Task: estimate the PBEsol result for a two-dimensional (2D) nanosheet of ordered W0.5Mo0.5S2 (εxx = +2%, other strain components zero, x ∥ shortest lattice vector).
Answer: electron affinity 4.16 eV

Q: What does PBEsol give for V4Ni4GeSi3 (Pm)?
A: The density is 6.829 g/cm³, the mean distance to the nearest neighbour is 2.329 Å, the lattice constant a is 5.952 Å, the lattice constant b is 3.523 Å, the lattice constant c is 6.904 Å and the β of the conventional cell is 90.00 °.

Q: What does mBJ give for Pb2SnTiO6 (P4mm)?
A: The hole mass (harmonic mean over directions) is 0.831 m_e.

Q: What does PBEsol give for PtNiGe2 (P21/m) (under biaxial strain of -1.5% in the (001) plane)?
A: The calculated band gap is 0.00 eV.

Q: What does PBE+D3(BJ) give for ordered In0.25Ga0.75Te (P3m1)?
A: The volume is 31.0 Å³/atom.

Q: What does PBEsol give for L12 NbRu3 (Pm-3m) (at 7.5 GPa)?
A: The density of states within about 0.2 eV of the Fermi level is 1.050 states/eV per atom and the mean Fermi velocity is 5.139 10⁵ m/s.

Task: estimate the PBE result for antifluorite K2PtCl6 (Fm-3m).
Answer: formation energy -1.27 eV/atom
Experimentally, K2PtCl6 (Fm-3m) has a formation enthalpy of -1259 kJ/mol (298.15 K).

Task: estimate the SCAN result for ordered KCl0.5Br0.5 (R-3m).
Answer: calculated band gap 5.27 eV

Task: estimate the PBE result for CdBe3S4 (P3m1).
Answer: formation energy -0.85 eV/atom

Task: estimate the r²SCAN result for TiMoSi2 (Pmm2) (under biaxial strain of -1.5% in the (001) plane).
Answer: volume 14.4 Å³/atom

Task: estimate the PBE result for TiSiO4 (Cmmm) (under biaxial strain of -1% in the (001) plane) (remark: without LO-TO splitting).
Answer: highest zone-center phonon 846 cm-1

Q: What does PBEsol give for a two-dimensional (2D) nanosheet of Sn3Ge5S4Se4 (strained +3% along both in-plane axes) (remark: doubtful)?
A: The ionization potential is 4.99 eV.

Q: What does WC give for Zr2PtNi (P4/mmm)?
A: The volume is 17.1 Å³/atom.

Q: What does PBEsol give for BiP (F-43m)?
A: The density is 6.050 g/cm³, the mean distance to the nearest neighbour is 2.776 Å, the lattice constant a is 6.411 Å and the shortest distance from Bi to another atom is 2.776 Å.

Q: What does CHGNet 0.3.0 (machine-learned potential) give for FeNi2O3 (P-3m1) (remark: without LO-TO splitting)?
A: The highest zone-center phonon is 379 cm-1.

Q: What does PBE+D3(BJ) give for WSeTe (P63mc) (under uniaxial strain of +2% in the [11-20] direction) (remark: doubtful)?
A: The electron effective mass is 0.45 m_e.